Calculated properties

delafossite AgRhO$_{2}$, (11-20) surface, 6.2-Å-thick slab by HSE06 -> calculated smallest direct gap 1.519 eV
AgCuNiSn in F-43m by MACE-MPA-0 (machine-learned potential) -> volume 15.4 Å³ per atom
ditantalum pentoxide in #59, (010) surface, 6.6-Å-thick slab by PBE -> electron affinity 3.66 eV [observed: Ta2O5 (phase not stated): electron affinity = 3.2 eV]
HfZrCN in R3m, S substituting for C, 1 in 7 by LDA -> substitution energy -0.20 eV
TiNbRu$_{2}$ in #123 by PBEsol -> lattice constant a 3.056 Å, lattice constant c 6.309 Å, density 9.661 g/cm³, mean distance to the nearest neighbour 2.651 Å, shortest distance between two atoms 2.625 Å
delta-molybdenum mononitride in #186, O$_{\mathrm{N}}$ (site 2 of 2), 1 out of 16 by BLYP -> density of states within about 0.4 eV of the Fermi level 0.387 states/eV per atom
CdZn$_{2}$O$_{3}$ in #156 by B3LYP -> calculated widest gap near the Fermi level 1.938 eV, calculated gap between filled and empty levels 1.938 eV
CoNiGeSi in Pmc21 by MACE-MPA-0 (machine-learned potential) -> lowest optical phonon at the zone centre (negative if imaginary) 130.4 cm⁻¹
B1 aluminium nitride, (001) surface, 10.1-Å-thick slab by r²SCAN -> surface energy 1.52 J/m²
GeSi$_{5}$ in #156, neutral Li$_{\mathrm{i}}$, 24-site supercell, μ_Ge at the Ge-rich limit by WC (remark: doubtful: it includes the strain energy of another functional's geometry) -> formation energy 0.26 eV
PtGa, (110)-oriented film, slab thickness of about 10 Å by PBEsol -> density of states within about 0.2 eV of the Fermi level 0.369 states/eV per atom
Bi$_{3}$SbTe$_{6}$ in #8, ultrathin sheet, thickness 1 layer by PET-OMAD-S+D3(BJ) (machine-learned potential) -> cleavage energy 0.73 J/m²